formula, case, theory, remark, E(pre-reaction complex) − E(surface) − E(gas-phase reactant) [eV], ΔE_rxn (separated reactants → separated products) [eV], "net energy change for adsorption plus surface reaction, starting from separated reactants and excluding product desorption [eV]", gaseous product desorption energy [eV]
α-cristobalite SiO2(101) with a single-silanol surface concentration of 4.9 × 10¹⁴ cm⁻², "reaction O-InMe2* + H2Se → O-InMe(SeH)* + CH4 (co-reactant's ligand exchange; following O-H* + InMe3 → O-InMe2* + CH4; the grafted In is bonded to one O and one OH of the surface), 1.63 nm² supercell", HSE06-D3(BJ)//r2SCAN+rVV10 with a CCSD(T) cluster correction, not checked against measurements, -0.43, -1.44, -1.57, 0.13